Simulation summary

TaW3S5Te3 (Pm) by rev-vdW-DF2 → calculated band gap 0.00 eV
MnHfF6 (Fm-3m), spins parallel by r²SCAN0 → calculated band gap 7.18 eV
C4S6 (P21/c) by HSE06+D3(BJ) → calculated band gap 2.22 eV
MgCdSe2 (R3m) by HSE06 hybrid DFT → calculated band gap 2.21 eV
rutile-type iridium oxide, +4.5% shear strain between [110] and [001] by HSE06 hybrid DFT → calculated band gap 0.00 eV [observed: unstrained IrO2 (rutile, P42/mnm): band gap 0 eV (metallic, no gap)]
KMg2F5 (Immm), on the lattice of KCd2F5 by r2SCAN meta-GGA → calculated band gap 6.09 eV
C2H6Zn (P21/c) by DFT-LDA → calculated band gap 4.27 eV
B2Sb4N3P3 (P3m1) by TASK → calculated band gap 0.00 eV